At the r2SCAN+rVV10 level, Ag2SbTe3 (Immm) shows an enthalpy of formation of -0.1 eV/atom.

At the r²SCAN level, Y3Mg3CuAuAl (P-6) shows an enthalpy of formation of -0.4 eV/atom.

According to r2SCAN+rVV10, TlLaSnCl6 (P-31c) has an enthalpy of formation of -1.9 eV/atom.

According to r²SCAN, MgAg3Ga7 (P3m1) has an enthalpy of formation of 0.0 eV/atom.